Calculated properties

| Crystal | Symmetry | Case | Theory | Remark | Result |
|---|---|---|---|---|---|
| SnI⁺ + F + 2e⁻ channel in electron ionization of gaseous SnFI | - | - | CCSD(T)//ωB97X-D3(BJ) | not checked against measurements | thermochemical threshold energy at 0 K 11.95 eV |
| wurtzite AlN with 25% La on the cation sublattice, the La atoms filling neighboring basal planes in turn | - | no applied stress or strain, modeled with an Al36La12N48 cell | r²SCAN+rVV10 | - | mean Bader charge of La 1.61 e; mean Bader charge of Al 2.49 e; mean Bader charge of N -2.27 e |
| clean Si(001)-2×1, with its top layer of Ge | - | reaction Sb (adatom) + Ge (top layer) → Sb (top layer) + Ge (adatom) (incorporation of an adatom), 2.36 nm² cell | rev-vdW-DF2//r²SCAN+rVV10 | not checked against measurements | incorporation energy (negative if favourable) -0.39 eV |
| Re | P63/mmc | dissolved Ta | RPBE on r²SCAN geometries | the same calculation in r2SCAN missed its lab check on differences between solutes | equilibrium activation energy of diffusion by vacancies, from its most stable site 4.48 eV |